Calculated properties

Formula, Symmetry, Theory, Result
Ba2Nd2Fe4O11, Cmmm, DFT-HSE06, E_f -2.50 eV per atom
Na₃Mg₂SbS₆(111), C2/m, DFT-r2SCAN, surface formation energy 0.55 J m⁻²